Calculated properties

r2SCAN on HSE06 geometries run on silicon-I, substitutional nickel, charge +1, spin 1/2, about C3v symmetry, nucleus: Si with 4 Si at 2.35 to 2.37 Å, 3.92 Å from the atom with the most spin, mean of 3 alike (remark: sensitive to the k-mesh) finished: net spin on the atom (in its Voronoi cell) = 0.034 electrons